First-principles data

r2SCAN + Landauer transport predicts that the bcc Mo Σ9 (221)[1$\bar{1}$0] symmetrical tilt grain boundary containing C (interstitial impurity, 3.36 impurity atoms per nm²) (remark: this method missed its lab check on pure metals' clean boundaries; may not be converged) has a segregation-induced change in GB specific resistance of 0.094 fΩ m², a specific resistance of 0.988 fΩ m², a mean probability of electron backscattering at the interface of 54.2 % and a Landauer conductance per unit area of 0.5485 ×10¹⁵ S/m².